Calculated properties

| crystal | space group | system | functional | result |
|---|---|---|---|---|
| monoclinic ordered TiSbTe0.25Se0.75 | C2, No. 5 | - | r2SCAN | cell volume per atom 21.8 A^3/atom |
| orthorhombic Mn4YSi2 | Cmmm, No. 65 | neutral Mn_Si, periodic cell with 28 atoms | r2SCAN | near-Fermi-level density of states (DOS, window half-width ≈ 0.4 eV) 0.702 states/eV per atom |